| compound | symmetry | method | result |
|---|---|---|---|
| Sc3SBr4Cl3 | P3m1 | r²SCAN+rVV10 | ΔE$_f$ -2.17 eV per atom |
| SrInPaO$_5$ | #15 | DFT-r2SCAN | electron effective mass m$_n$* (density of states) 0.66 m₀; effective DOS N$_c$ (T = 300 K) 1.4e+19 per cm³; energy separation to the next conduction band 0.32 eV; m$_h$* 1.5 m₀; m*$_{DOS}$,h 2.2 m₀; hole effective density of states (Nv) at 300 K 8.4e+19 per cm³ |
| TaSiSe | #129 | r²SCAN+rVV10 | second-order elastic constant C$_{11}$ 242 GPa; second-order elastic constant C$_{12}$ 63.6 GPa; second-order elastic constant C$_{13}$ 25.6 GPa; second-order elastic constant C$_{33}$ 56.2 GPa; second-order elastic constant C$_{44}$ 13.5 GPa; second-order elastic constant C$_{66}$ 116 GPa |
| NiCoSnF$_6$ | #149 | r²SCAN+U | minimum nickel–fluorine bond distance d$_{min}$ 2.01 angstrom; minimum cobalt–fluorine bond distance d$_{min}$ 2.05 angstrom; minimum tin–fluorine bond distance d$_{min}$ 2.41 angstrom |
| BaMnCoAs$_2$ | #119 | DFT-r2SCAN | ρλ figure of merit along the worst transport axis 174 ×10⁻¹⁶ Ω m² |
| BaRhTeO6 | P312 | DFT-HSE06 | theoretical minimum direct band gap 2.10 eV |
| La$_3$CoIn | #221 | DFT-r2SCAN | abs. cross section per particle volume (small sphere in water, 400–700 nm) 18 μm²/μm³; abs. cross section per particle volume (small sphere in water, 700–1350 nm) 6.3 μm²/μm³ |
| Ca$_3$Pd$_7$Si$_4$ | #12 | DFT-r2SCAN | ε$_2$^inter(3 eV) 9.2; ε$_2$^inter(5 eV) 5.1 |